Simulation summary

Compound & Case & Method & Remark & E_onset(with defect) − E_onset(without defect) for the same atom's O K-edge absorption [eV] & ΔE_centroid (O K-edge XAS, relative to the same atom without the defect) [eV] \\
\hline
amorphous InGaZnO4 & O atom (neighbours Ga at 1.81 Å (which has 4 O), Ga at 1.86 Å (4 O), In at 2.23 Å (6 O); 2.62 Å from the defect) at an O vacancy (charge +2; the missing O was bonded to 1 In, 1 Ga and 2 Zn; nearest metals Zn at 1.9 Å, Ga at 2.1 Å, Zn at 2.5 Å, In at 3.0 Å and Ga at 3.1 Å) & r2SCAN with a full core hole & such values missed their lab check; a learned potential made the glass & 0.17 & 0.14 \\
amorphous InGaZnO_x (In/Ga/Zn molar ratio 2/1/1) & O atom (of a hydroxyl; neighbours In at 2.17 Å (which has 5 O), In at 2.29 Å (6 O), In at 2.37 Å (6 O); H at 0.986 Å; 0.99 Å from the defect) at interstitial H (charge +1; as a hydroxyl; nearest metals In at 2.5 Å, Ga at 2.7 Å, In at 2.7 Å, In at 2.8 Å and In at 3.1 Å) & r2SCAN with half a core hole & such values missed their lab check; a learned potential made the glass & 1.92 & 1.45 \\
amorphous InGaZnO_x (In/Ga/Zn molar ratio 4/2/3) & O atom (neighbours In at 2.11 Å (which has 5 O), In at 2.14 Å (6 O), In at 2.18 Å (5 O); 2.56 Å from the defect) at an O vacancy (charge +2; the missing O was bonded to 1 In, 2 Ga and 1 Zn; nearest metals In at 2.2 Å, Ga at 2.2 Å, Ga at 2.4 Å, Zn at 3.1 Å and Ga at 3.2 Å) & r2SCAN with half a core hole & such values missed their lab check; a learned potential made the glass; the structure isn't a minimum in HSE06 & -0.17 & -0.19 \\
amorphous indium zinc oxide with an atomic In:Zn ratio of 1:1 & O atom (neighbours Zn at 1.92 Å (which has 4 O), Zn at 2.02 Å (4 O), In at 2.13 Å (6 O), Zn at 2.45 Å (5 O); 2.28 Å from the defect) at an O vacancy (charge 0; the missing O was bonded to 1 In and 3 Zn; nearest metals In at 1.5 Å, Zn at 1.7 Å, Zn at 2.4 Å, Zn at 2.4 Å and In at 3.4 Å) & LAK with a full core hole on r2SCAN geometries & such values missed their lab check; a learned potential made the glass & 0.05 & -0.23 \\
amorphous InGaZnO_x (In/Ga/Zn molar ratio 10/1/1) & O atom (of a hydroxyl; neighbours In at 2.08 Å (which has 5 O), In at 2.13 Å (6 O); H at 0.970 Å; 0.97 Å from the defect) at interstitial H (charge +1; as a hydroxyl; nearest metals In at 2.5 Å, In at 2.7 Å, Ga at 2.7 Å, In at 2.8 Å and In at 2.9 Å) & r2SCAN with half a core hole & such values missed their lab check; a learned potential made the glass; includes a lasting rearrangement of the glass & 2.21 & 1.51 \\
amorphous InGaZnO_x (In/Ga/Zn molar ratio 1/1/4) & O atom (neighbours Ga at 1.84 Å (which has 3 O), Zn at 1.96 Å (4 O), In at 2.07 Å (6 O); 3.0 Å from the defect) at an O vacancy (charge 0; the missing O was bonded to 1 Ga and 2 Zn; nearest metals Zn at 1.5 Å, Ga at 1.6 Å, Zn at 1.8 Å, Zn at 3.4 Å and In at 3.6 Å) & LAK with a full core hole on r2SCAN geometries & such values missed their lab check; a learned potential made the glass & -0.61 & 0.21 \\
amorphous InGaZnO_x (In/Ga/Zn molar ratio 1/3/6) & O atom (of a hydroxyl; neighbours Ga at 1.89 Å (which has 4 O), Zn at 2.06 Å (4 O); H at 0.965 Å; 0.97 Å from the defect) at interstitial H (charge +1; as a hydroxyl; nearest metals Ga at 2.4 Å, Zn at 2.6 Å, Zn at 2.7 Å, Zn at 2.8 Å and Ga at 3.2 Å) & r2SCAN with a full core hole & such values missed their lab check; a learned potential made the glass & 0.83 & 0.68 \\
amorphous indium gallium oxide with an atomic In:Ga ratio of 3:1 & O atom (neighbours In at 2.14 Å (which has 5 O), In at 2.18 Å (6 O), In at 2.29 Å (4 O), In at 2.34 Å (6 O); 2.76 Å from the defect) at an O vacancy (charge 0; the missing O was bonded to 3 In; nearest metals In at 1.7 Å, In at 2.0 Å, In at 2.1 Å, In at 3.7 Å and In at 3.7 Å) & r2SCAN with a full core hole & such values missed their lab check; a learned potential made the glass; the structure isn't a minimum in HSE06; it may ionize in a larger cell & -0.09 & -0.08 \\
amorphous InGaZnO_x (In/Ga/Zn molar ratio 3/1/2) & O atom (neighbours Zn at 1.97 Å (which has 3 O), Zn at 2.00 Å (4 O), Zn at 2.09 Å (4 O), In at 2.10 Å (5 O); 2.43 Å from the defect) at an O vacancy (charge 0; the missing O was bonded to 2 In and 2 Zn; nearest metals Zn at 1.7 Å, In at 2.0 Å, Zn at 2.3 Å, In at 2.5 Å and In at 3.2 Å) & r2SCAN with a full core hole & such values missed their lab check; a learned potential made the glass; it may ionize in a larger cell & 0.12 & -0.24 \\
amorphous InGaZnO_x (In/Ga/Zn molar ratio 2/2/1) & O atom (of a hydroxyl; neighbours Zn at 1.99 Å (which has 4 O), In at 2.16 Å (6 O), In at 2.51 Å (6 O); H at 0.971 Å; 0.97 Å from the defect) at interstitial H (charge +1; as a hydroxyl; nearest metals Zn at 2.3 Å, In at 2.5 Å, Zn at 2.6 Å, In at 2.6 Å and In at 2.8 Å) & LAK with a full core hole on r2SCAN geometries & such values missed their lab check; a learned potential made the glass & 2.14 & 0.96 \\
amorphous indium zinc oxide with an atomic In:Zn ratio of 1:3 & O atom (neighbours Zn at 1.85 Å (which has 4 O), Zn at 1.86 Å (4 O), In at 2.02 Å (6 O); 3.45 Å from the defect) at an O vacancy (charge +2; the missing O was bonded to 4 Zn; nearest metals Zn at 2.4 Å, Zn at 2.5 Å, Zn at 2.6 Å, Zn at 2.6 Å and Zn at 3.3 Å) & r2SCAN with a full core hole & such values missed their lab check; a learned potential made the glass; includes a lasting rearrangement of the glass & -0.58 & 0.10 \\
amorphous Ga2O3 & O atom (neighbours Ga at 1.90 Å (which has 4 O), Ga at 2.00 Å (4 O), Ga at 2.12 Å (4 O), Ga at 2.14 Å (5 O); 2.28 Å from the defect) at an O vacancy (charge 0; the missing O was bonded to 3 Ga; nearest metals Ga at 1.5 Å, Ga at 1.7 Å, Ga at 2.0 Å, Ga at 2.8 Å and Ga at 3.1 Å) & LAK with a full core hole on r2SCAN geometries & such values missed their lab check; a learned potential made the glass & -0.41 & -0.25 \\
amorphous In-Ga-Zn oxide (In:Ga:Zn = 5:1:3) & O atom (neighbours Zn at 2.11 Å (which has 4 O), In at 2.12 Å (5 O), Zn at 2.20 Å (5 O), In at 2.32 Å (5 O); 2.54 Å from the defect) at an O vacancy (charge +2; the missing O was bonded to 3 In; nearest metals In at 2.3 Å, In at 2.6 Å, In at 2.6 Å, Zn at 2.9 Å and In at 2.9 Å) & r2SCAN with a full core hole & such values missed their lab check; a learned potential made the glass & -0.28 & 0.06 \\
amorphous InGaZnO_x (In/Ga/Zn molar ratio 2/1/2) & O atom (of a hydroxyl; neighbours In at 2.21 Å (which has 6 O), In at 2.32 Å (6 O), In at 2.34 Å (5 O); H at 0.993 Å; 0.99 Å from the defect) at interstitial H (charge +1; as a hydroxyl; nearest metals In at 2.5 Å, Ga at 2.7 Å, In at 2.7 Å, In at 2.9 Å and Ga at 2.9 Å) & r2SCAN with half a core hole & such values missed their lab check; a learned potential made the glass & 1.60 & 1.51 \\
In2O3 (amorphous) & O atom (of a hydroxyl; neighbours In at 2.14 Å (which has 5 O), In at 2.25 Å (6 O); H at 0.989 Å; 0.99 Å from the defect) at interstitial H (charge +1; as a hydroxyl; nearest metals In at 2.7 Å, In at 2.7 Å, In at 2.8 Å, In at 3.1 Å and In at 3.3 Å) & r2SCAN with half a core hole & such values missed their lab check; a learned potential made the glass; includes a lasting rearrangement of the glass & 2.02 & 1.72 \\